BAs [F4̄3m], slip by 1/6[11-2] on (111), glide set, n = 10×10²⁰ cm⁻³ by r2SCAN -> slip vector magnitude 1.953 Å
AlSb [F4̄3m], slip by 1/6[11-2] on (111), glide-set plane by r2SCAN -> slip vector magnitude 2.522 Å
Rh [Fm-3m], slip by 1/2[1-10] on (110) by r2SCAN -> slip vector magnitude 2.688 Å
AlAs [F4̄3m], slip by 1/6[11-2] on (111), glide set, p = 2×10²⁰ cm⁻³ by r2SCAN -> slip vector magnitude 2.318 Å
SiC [P6₃mc], slip by 1/3[-1100] on (0001), 4H crystal, shear across the narrowly spaced glide-set layers by r2SCAN -> slip vector magnitude 1.777 Å
ZrC [Fm3̄m], slip by 1/2[1-10] on (111) by r2SCAN -> slip vector magnitude 3.332 Å
TiSi₂ [Fddd], slip by 1/2[01-1] on (011), interplanar spacing at the slip plane 2.08 Å, lattice parameters b < a < c by r2SCAN -> slip vector magnitude 4.885 Å
Ir₃Ta [Pm3̄m], slip by 1/2[110] on (001), interplanar spacing 1.95 Å at the slip plane by r2SCAN -> slip vector magnitude 2.757 Å
NiSi₂ [Fm3̄m], slip by 1/2[1-10] on (110), interplanar spacing 1.90 Å at the slip plane by r2SCAN -> slip vector magnitude 3.809 Å
GaAs [P6₃mc], slip by 1/3[-12-10] on (10-10), slip between the closely spaced atomic planes, d = 1.15 Å by r2SCAN -> slip vector magnitude 3.994 Å
ZrN [Fm-3m], slip by 1/2[110] on (001) by r2SCAN -> slip vector magnitude 3.243 Å
Ir [Fm3̄m], slip by 1/6[11-2] on (111), biaxially compressed by 2% in the plane by r2SCAN -> slip vector magnitude 1.538 Å
Ru [Fm3̄m], slip by 1/2[1-10] on (111) by r2SCAN -> slip vector magnitude 2.677 Å
MoSi₂ [I4/mmm], slip by [100] on (011), interplanar spacing 0.98 Å at the slip plane by r2SCAN -> slip vector magnitude 3.202 Å
PdSi [Pnma], slip by [001] on (010), interplanar spacing at the slip plane 1.72 Å, lattice parameters b < a < c by r2SCAN -> slip vector magnitude 6.138 Å
NiGe [Pnma], slip by [010] on (001), between atomic planes 1.00 Å apart, axes b < a < c by r2SCAN -> slip vector magnitude 3.446 Å
Pd [Fm-3m], slip by 1/2[1-10] on (111) by r2SCAN -> slip vector magnitude 2.765 Å
HfN [Fm-3m], slip by 1/2[1-10] on (111) by r2SCAN -> slip vector magnitude 3.200 Å
Au [Fm3̄m], slip by 1/2[110] on (001) by r2SCAN -> slip vector magnitude 2.916 Å
CdSe [F-43m], slip by 1/2[110] on (001), between atomic planes 1.53 Å apart by r2SCAN -> slip vector magnitude 4.337 Å
TiB₂ [P6/mmm], slip by [0001] on (11-20), interplanar spacing 1.51 Å at the slip plane by r2SCAN -> slip vector magnitude 3.222 Å
TiAl3 [I4/mmm], slip by [1-10] on (112), between atomic planes 2.29 Å apart by r2SCAN -> slip vector magnitude 5.410 Å
CdTe [F4̄3m], slip by 1/6[11-2] on (111), glide-set plane by r2SCAN -> slip vector magnitude 2.677 Å
TiGe₂ [Fddd], slip by [010] on (101), interplanar spacing at the slip plane 1.03 Å, lattice parameters b < a < c by r2SCAN -> slip vector magnitude 5.033 Å